Calculated properties

the reaction Cu(Me-amd)* → Cu(CH3NC(CH3)NCH2)* + H* on Al/Cu-terminated η2-CuAl(001) (axes b < c < a), Me-amd: N,N'-dimethylacetamidinate by rev-vdW-DF2 (remark: this method missed its lab check; the barrier may be too low, as DFT didn't follow the whole path) => energy barrier for the surface reaction from the adsorbed initial state 1.53 eV, Ea,app (from the gas-phase reactant) -2.98 eV
reaction C2* → 2 C* on Al/Cu-terminated θ-CuAl2(101) by r2SCAN+rVV10//rev-vdW-DF2 (remark: the same calculation in rev-vdW-DF2 missed its lab check; the surface itself rearranges) => energy barrier for the surface reaction from the adsorbed initial state 1.71 eV
the reaction HCOOH* → CHOH* + O* on Ru(0001) precovered with 1.9 (Cp) per nm², 1.59 nm² cell by RPBE//rev-vdW-DF2 => energy barrier for the surface reaction from the adsorbed initial state 0.98 eV
reaction Rh(EtCp)(chd)* → Rh(EtCp)* + chd* on Rh(211) precovered with 7.9 NH per nm², 1.78 nm² cell, chd: 1,3-cyclohexadiene by rev-vdW-DF2 (remark: this method missed its lab check on clean surfaces' barriers) => energy barrier for the surface reaction from the adsorbed initial state 1.05 eV
N2H4(ad) → 2 NH2(ad) on Mo(110) ((CH3)3CN precoverage: 2.9 nm⁻²), surface cell area 1.75 nm² by optB88-vdW//rev-vdW-DF2 (remark: the same calculation in rev-vdW-DF2 missed its lab check on clean surfaces' barriers) => energy barrier for the surface reaction from the adsorbed initial state 0.30 eV, activation energy of the reverse reaction from the separately adsorbed products 3.22 eV
H transfer to the surface, BH2OC(CF3)(CHC(CF3)(O))* → BHOC(CF3)(CHC(CF3)(O))* + H*, on Ir(211) by rev-vdW-DF2 (remark: this method missed its lab check; a bond is so stretched that an adsorbate may be little more than its pieces; a lower, chelated state may have been missed; the barrier may be far too high, as the path may not begin at the reactant's lowest pose) => energy barrier for the surface reaction from the adsorbed initial state 0.27 eV
reaction Ni(CH2CHCH2)(Cp)* → Ni(CH2CHCH2)* + (Cp)* on Ni-terminated δ-Ni2Si(100) (axes b < a < c) precovered with 7.6 H per nm², surface cell area 1.05 nm² by rev-vdW-DF2 (remark: this method missed its lab check on clean surfaces' barriers; the layer rearranges into a higher form than its reference, and a lower one may exist; an adsorbate's ring lies on the surface, and has nearly left its metal) => energy barrier for the surface reaction from the adsorbed initial state 0.09 eV
elementary step CuO(cod)(ads) → CuO(ads) + cod(ads) on Cu(111), cod: 1,5-cyclooctadiene by r2SCAN+rVV10//rev-vdW-DF2 (remark: the same calculation in rev-vdW-DF2 missed its lab check; the saddle has no imaginary mode on a rigid slab) => energy barrier for the surface reaction from the adsorbed initial state 1.23 eV
the reaction Hf(NH2)CpCl* → Hf(NH2)Cl* + (Cp)* on Hf/N-terminated HfN(100) by optB88-vdW//rev-vdW-DF2 (remark: the same calculation in rev-vdW-DF2 missed its lab check; a much lower path may exist) => energy barrier for the surface reaction from the adsorbed initial state 1.24 eV
the reaction Al(Me-amd)I* → Al(Me-amd)* + I* on Al-terminated NiAl(100), Me-amd: N,N'-dimethylacetamidinate by rev-vdW-DF2 (remark: this method missed its lab check) => energy barrier for the surface reaction from the adsorbed initial state 0.43 eV
elementary step AlI3* → AlI2* + I* on the Al termination of Al3Ti(110) at 15.0 nm⁻² F precoverage, surface cell area 1.4 nm² by rev-vdW-DF2 (remark: this method missed its lab check on clean surfaces' barriers; the surface itself rearranges; it may split as it lands; the layer has a lower arrangement that the search missed; the layer rearranges into a higher form than its reference, and a lower one may exist; may include a further rebuilding of the surface; only an estimate, as no saddle converged) => energy barrier for the surface reaction from the adsorbed initial state 1.30 eV
cleavage of oxygen from surface-bound CH3N(CH3)CH2C(CH3)O, with CH3CCH2N(CH3)CH3 and O both staying adsorbed, on Ni2Al3(10-11) terminated by aluminum by optB88-vdW//rev-vdW-DF2 (remark: the same calculation in rev-vdW-DF2 missed its lab check; the barrier may be far too high, as the path may not begin at the reactant's lowest pose) => energy barrier for the surface reaction from the adsorbed initial state 0.91 eV, Ea,app (from the gas-phase reactant) -2.40 eV
elementary step SiCl4* → SiCl3* + Cl* on the Si termination of TaSi2(10-12) at 6.5 nm⁻² I precoverage, surface cell area 1.53 nm² by optB88-vdW//rev-vdW-DF2 (remark: the same calculation in rev-vdW-DF2 missed its lab check on clean surfaces' barriers; the surface itself rearranges; an adsorbed state may be short-lived; the barrier may be too high, as the path starts above the reactants' lowest state; the layer rearranges into a higher form than its reference, and a lower one may exist; the search may have missed a lower arrangement of the layer; DFT didn't follow the whole path) => energy barrier for the surface reaction from the adsorbed initial state 3.03 eV
Si3H8* → SiH3SiHSiH3* + H*, Ni/Si-terminated NiSi(111), 1.3 iPr-amd nm⁻² precoverage, 1.54 nm² cell, iPr-amd: N,N'-diisopropylacetamidinate by r2SCAN+rVV10//rev-vdW-DF2 (remark: the same calculation in rev-vdW-DF2 missed its lab check on clean surfaces' barriers; an adsorbed state may be short-lived; only a state on top of the layer, and a chemisorbed one may have been missed; it may split as it lands; a lower path, on which other bonds change too, may exist) => energy barrier for the surface reaction from the adsorbed initial state 0.42 eV
fragmentation of surface-bound SiF3CH3 into CH3 and SiF3 adsorbates on ZrSi2(021) (Si as the terminating layer, unit cell edges c < a < b) by rev-vdW-DF2 (remark: this method missed its lab check) => energy barrier for the surface reaction from the adsorbed initial state 1.46 eV, Ea,app (from the gas-phase reactant) 1.17 eV
SiH2I2* → SiHI2* + H* on Co/Si-terminated CoSi(100) with 4.3 preadsorbed PF3 per nm², surface cell area 1.17 nm² by r2SCAN+rVV10//rev-vdW-DF2 (remark: the same calculation in rev-vdW-DF2 missed its lab check on clean surfaces' barriers; the slab's lower magnetic state isn't used) => energy barrier for the surface reaction from the adsorbed initial state 0.15 eV, activation energy of the reverse reaction from the separately adsorbed products 0.37 eV, Ea,app (from the gas-phase reactant) -0.91 eV
the reaction CH2C(O)CHCCH* → CH2C(O)CHCC* + H* on Al/Ru-terminated RuAl(110) by optB88-vdW//rev-vdW-DF2 (remark: the same calculation in rev-vdW-DF2 missed its lab check) => energy barrier for the surface reaction from the adsorbed initial state 0.59 eV
reaction Si2Cl6* → SiCl2SiCl3* + Cl* on Si-terminated C54-TiSi2(111) precovered with 3.3 (Cp) per nm², surface cell area 1.82 nm² by optB88-vdW//rev-vdW-DF2 (remark: the same calculation in rev-vdW-DF2 missed its lab check on clean surfaces' barriers; the barrier may be too high, as the path starts above the reactants' lowest state; the barrier may be too low, as DFT didn't follow the whole path) => energy barrier for the surface reaction from the adsorbed initial state 1.38 eV, Ea,app (from the gas-phase reactant) 0.57 eV
reaction (Cp)* → CHCHCHCHCH* on Co/Si-terminated CoSi2(110) by optB88-vdW//rev-vdW-DF2 (remark: the same calculation in rev-vdW-DF2 missed its lab check) => energy barrier for the surface reaction from the adsorbed initial state 0.94 eV
HN(CH3)2* → N(CH3)2* + H* over the clean Al-terminated D023-ZrAl3(110) surface by rev-vdW-DF2 (remark: this method missed its lab check) => energy barrier for the surface reaction from the adsorbed initial state 1.04 eV, Ea,app (from the gas-phase reactant) -0.20 eV
surface Al(CH3)3 splitting into Al(CH3)2 and CH3, all adsorbed, on Al/Sc-terminated Al3Sc(111) precovered with 7.7 Br per nm², surface cell area 1.16 nm² by r2SCAN+rVV10//rev-vdW-DF2 (remark: the same calculation in rev-vdW-DF2 missed its lab check on clean surfaces' barriers) => energy barrier for the surface reaction from the adsorbed initial state 1.59 eV, Ea,app (from the gas-phase reactant) 1.09 eV
the reaction CH3N(C)CH(O)CHN(C)CH3* → CH3N(C)CHCHO* + CH3NC* on Co(0001) by rev-vdW-DF2 (remark: this method missed its lab check) => energy barrier for the surface reaction from the adsorbed initial state 0.43 eV
elementary step NiCl2* → NiCl* + Cl* on the Si termination of NiSi2(111) at 6.1 nm⁻² I precoverage, surface cell area 1.15 nm² by rev-vdW-DF2 (remark: this method missed its lab check on clean surfaces' barriers; a bond is so stretched that an adsorbate may be little more than its pieces; further bonds break past the saddle) => energy barrier for the surface reaction from the adsorbed initial state 0.08 eV
reaction Ti(N(CH3)2)2Cl2* → Ti(N(CH3)2)2Cl* + Cl* on Al-terminated γ-TiAl(110) precovered with 7.3 Cl per nm², surface cell area 1.37 nm² by optB88-vdW//rev-vdW-DF2 (remark: the same calculation in rev-vdW-DF2 missed its lab check on clean surfaces' barriers; the surface itself rearranges; the layer rearranges into a lower form than its reference; the layer has a lower arrangement that the search missed; the saddle has no imaginary mode on a rigid slab; counts from the reactant's rearranged layer; the top may be too high, as its layer is in a higher form than the reactant's; the search may have missed a lower arrangement of the layer; may include a further rebuilding of the surface; the layer is metastable) => energy barrier for the surface reaction from the adsorbed initial state 0.71 eV
the reaction MoO2Cl2* → MoO2Cl* + Cl* on Si-terminated Mo3Si(110) precovered with 5.9 I per nm², 1.35 nm² cell by RPBE//rev-vdW-DF2 (remark: the barrier may be far too high, as the path may not begin at the reactant's lowest pose; the layer rearranges into a higher form than its reference, and a lower one may exist; the reactant is unbound in this method, so this means little) => energy barrier for the surface reaction from the adsorbed initial state 1.37 eV
the reaction cyclo[CH(SiCl2)CHCHCHCH]* → cyclo[CH(SiCl)CHCHCHCH]* + Cl* on Si-terminated HfSi(210) (axes b < c < a) by r2SCAN+rVV10//rev-vdW-DF2 (remark: the same calculation in rev-vdW-DF2 missed its lab check) => energy barrier for the surface reaction from the adsorbed initial state 0.08 eV
RhF6* → RhF5* + F* on Al/Rh-terminated RhAl(110) with 4.0 preadsorbed C2H5 per nm², surface cell area 1.01 nm² by rev-vdW-DF2 (remark: this method missed its lab check on clean surfaces' barriers; the layer rearranges into a higher form than its reference, and a lower one may exist; an adsorbed state may be short-lived; it may split as it lands) => energy barrier for the surface reaction from the adsorbed initial state 0.00 eV
reaction Si(CH3)3(OCH(CH2N(CH3)2)(CH3))* → Si(CH3)2(OCH(CH2N(CH3)2)(CH3))* + CH3* on Ni(111) by RPBE//rev-vdW-DF2 (remark: the reactant is unbound in this method, so this means little) => energy barrier for the surface reaction from the adsorbed initial state 2.24 eV